With mBEEF, we obtain for MgHfCuZn (F-43m, No. 216) (remark: doubtful: it includes the strain energy of another functional's geometry) a ΔH_f of -0.2 eV/atom.
Calculations on ScRu4Sn6 (I-42m, No. 121) with LDA (remark: doubtful: it includes the strain energy of another functional's geometry) yield a ΔH_f of -0.2 eV/atom.
Calculations on Rh2Pt (I4/mmm, No. 139) with MACE-MPA-0 (machine-learned potential) yield a ΔH_f of 0.0 eV/atom.
Calculations on BaSr2CaMg4Co4Ga8 (I4/mmm, No. 139) with r²SCAN+rVV10 (remark: doubtful: it includes the strain energy of another functional's geometry) yield a ΔH_f of -0.2 eV/atom.
Calculations on Ni3Sn2 (R-3m, No. 166) with HSE (remark: doubtful: it includes the strain energy of another functional's geometry) yield a ΔH_f of -0.2 eV/atom. As measured, Ni3Sn2 (phase not stated) has a formation enthalpy of -157 kJ/mol (298 K).
With rVV10, we obtain for a free-standing 2D crystal of LaFI2 (P63/mmc, No. 194) (1 layer) (remark: doubtful: it includes the strain energy of another functional's geometry) a ΔH_f of -2.7 eV/atom.
Calculations on AgAl4InSe8 (P-42m) with PET-OMAD-S+D3(BJ) (machine-learned potential) yield a ΔH_f of -0.6 eV/atom.
With r²SCAN, we obtain for Zr4Zn2ON (Amm2) a ΔH_f of -1.3 eV/atom.